Computed values

At the r2SCAN level, tetragonal GaIr4Y2Si3 in P-4m2, no. 115 shows a plasma frequency of 3.93 eV, an rms electron group velocity at E_F of 4.37 ×10⁵ m/s, a product of resistivity and mean free path of 15.2 ×10⁻¹⁶ Ω m², an ω_p,min of 2.85 eV, a plasma frequency along the direction where it is highest of 4.38 eV and a ρλ along the most favorable axis of 13.0 ×10⁻¹⁶ Ω m².
At the r2SCAN level, tetragonal Al2Ir2NiMnV2 in P-4m2, no. 115 shows a plasma frequency of 3.79 eV, an rms electron group velocity at E_F of 3.41 ×10⁵ m/s, a product of resistivity and mean free path of 12.4 ×10⁻¹⁶ Ω m², an ω_p,min of 3.31 eV, a plasma frequency along the direction where it is highest of 4.60 eV and a ρλ along the most favorable axis of 9.60 ×10⁻¹⁶ Ω m².
At the r2SCAN+rVV10 level, Ba4AuZn in P4/mmm shows a plasma frequency of 2.83 eV, an rms electron group velocity at E_F of 3.74 ×10⁵ m/s, a product of resistivity and mean free path of 24.5 ×10⁻¹⁶ Ω m², an ω_p,min of 1.91 eV, a plasma frequency along the direction where it is highest of 3.20 eV and a ρλ along the most favorable axis of 19.6 ×10⁻¹⁶ Ω m².
According to r2SCAN, Rh2PdIn3 in P-3m1 has a plasma frequency of 4.60 eV, an rms electron group velocity at E_F of 5.44 ×10⁵ m/s, a product of resistivity and mean free path of 14.9 ×10⁻¹⁶ Ω m², an ω_p,min of 4.14 eV, a plasma frequency along the direction where it is highest of 4.81 eV and a ρλ along the most favorable axis of 13.2 ×10⁻¹⁶ Ω m².
According to r2SCAN, V5Ge2B in I4/mcm has a plasma frequency of 2.58 eV, an rms electron group velocity at E_F of 2.41 ×10⁵ m/s, a product of resistivity and mean free path of 19.3 ×10⁻¹⁶ Ω m², an ω_p,min of 2.55 eV, a plasma frequency along the direction where it is highest of 2.63 eV and a ρλ along the most favorable axis of 19.3 ×10⁻¹⁶ Ω m².
According to r2SCAN, orthorhombic GaSr in Pnma, no. 62 has a plasma frequency of 2.89 eV, an rms electron group velocity at E_F of 3.72 ×10⁵ m/s, a product of resistivity and mean free path of 23.2 ×10⁻¹⁶ Ω m², an ω_p,min of 2.30 eV, a plasma frequency along the direction where it is highest of 3.68 eV and a ρλ along the most favorable axis of 14.6 ×10⁻¹⁶ Ω m².
At the r2SCAN+rVV10 level, triclinic PdCuS6 in P-1, no. 2 shows a plasma frequency of 1.48 eV, an rms electron group velocity at E_F of 2.62 ×10⁵ m/s, a product of resistivity and mean free path of 73.2 ×10⁻¹⁶ Ω m², an ω_p,min of 0.84 eV, a plasma frequency along the direction where it is highest of 1.88 eV and a ρλ along the most favorable axis of 50.5 ×10⁻¹⁶ Ω m².
According to r2SCAN, orthorhombic Au4Cu3Mn in Pmma, no. 51 has a plasma frequency of 6.33 eV, an rms electron group velocity at E_F of 9.04 ×10⁵ m/s, a product of resistivity and mean free path of 12.3 ×10⁻¹⁶ Ω m², an ω_p,min of 6.16 eV, a plasma frequency along the direction where it is highest of 6.44 eV and a ρλ along the most favorable axis of 11.3 ×10⁻¹⁶ Ω m².